Simulation summary

Ta6HfTeO20 in P-4m2, #115 by a calculation of effective masses (r²SCAN on HSE06's structure, without spin-orbit coupling) (remark: or more) -> electron effective mass in the heaviest direction 50 m0, hole effective mass in the heaviest direction 50 m0
Ge2Si2IBr in P2/m by r2SCAN (remark: or more) -> electron effective mass in the heaviest direction 50 m0